We ran DFT (r2SCAN) on Fe6Ga2N (P4/mmm) and found that its DOS within ~0.2 eV of E_F is 0.514 states/eV per atom, its DOS spin polarization near E_F is -47.08 % and its maximum spin magnetic moment on a single atom is 2.703 Bohr magnetons.
When CuTmGe (P63mc) (+1.2% uniaxial deformation along [11-20]) is calculated with SevenNet-0 (machine-learned potential), the E_strain is 0.776 meV/atom and the uniaxial stress (tension positive) is 1.115 GPa.